Calculated properties

We ran PBEsol (partly with r2SCAN force constants) + T-matrix and Boltzmann transport on Si on the N site in wurtzite aluminum nitride [No. 186] (1 × 10^20 defects per cm^3, each with charge +1 and 2 unpaired electrons, no phonon scattering by free carriers) (remark: the same calculation in r2SCAN missed its lab check on dopants that give free carriers; the defect's scattering is probably a little low; leaves out scattering by the defect's spin or reorientation; from a small supercell, whose images affect the defect strongly; sensitive to a small gap between the defect's levels) and found that its mean phonon-defect scattering rate at 2 THz (force-constant perturbation only) is 69 ns⁻¹, its mean phonon-defect scattering rate at 3 THz (force-constant perturbation only) is 300 ns⁻¹, its mean phonon-defect scattering rate at 4 THz (force-constant perturbation only) is 320 ns⁻¹, its mean phonon-defect scattering rate at 6 THz (force-constant perturbation only) is 200 ns⁻¹, its mean phonon-defect scattering rate at 8 THz (force-constant perturbation only) is 190 ns⁻¹ and its mean phonon-defect scattering rate at 12 THz (force-constant perturbation only) is 170 ns⁻¹.
When Sb on the In site in indium gallium zinc oxide [No. 160] (modeled as ordered, q = +2 defects at 1E20/cm³, no phonon scattering by electrons or holes) is calculated with r2SCAN + T-matrix and Boltzmann transport (remark: this method missed its lab check on dopants that give free carriers; the defect's scattering is probably a little low; the real, disordered material conducts heat much less well), the mean phonon-defect scattering rate at 0.5 THz (force-constant perturbation only) is 0.014 ns⁻¹, the mean phonon-defect scattering rate at 1 THz (force-constant perturbation only) is 0.20 ns⁻¹, the mean phonon-defect scattering rate at 1.5 THz (force-constant perturbation only) is 0.95 ns⁻¹ and the mean phonon-defect scattering rate at 2 THz (force-constant perturbation only) is 3.0 ns⁻¹.